Computed values

Crystal & Space group & System & Theory & Remark & Result & measured \\
\hline
BNO4 & P21 & at 15 GPa & PBEsol & - & lattice constant a 3.796 Å; lattice constant b 6.710 Å; lattice constant c 4.042 Å; density 3.261 g/cm³; mean distance to the nearest neighbour 1.368 Å; mean distance from the N site to its 4 nearest neighbours 1.358 Å & - \\
Al2O3 & R3m & - & LDA & - & computed band gap 4.26 eV & Al2O3 (phase not stated): band gap 8.9 eV \\
TiRuV4W2O20 & Pm & +1.2% uniaxial strain along [001] & PET-OMAD-S (machine-learned potential) & - & volume 15.5 Å³/atom & - \\
PbSbCl & P3m1 & - & PBE & without LO-TO splitting & top optical phonon 137 cm-1 & - \\
Sr2NbSnO6 & P4/mmm & - & LDA & - & volume 13.1 Å³/atom & - \\
Hg2Sn2SeTe3 & P4/mmm & - & r2SCAN & - & computed band gap 0.00 eV & - \\
LiHgP & F-43m & +2% (111) biaxial strain & r²SCAN+D3(BJ) & doubtful: the gap is so narrow that the bands may be crossed or inverted & computed band gap 0.04 eV & - \\
NiCrO4 & Cmcm & uniaxial strain ε = -0.5% along [100] & CHGNet 0.3.0 (machine-learned potential) & - & energy relative to the unstrained cell 0.079 meV/atom; uniaxial stress, positive in tension -0.443 GPa & - \\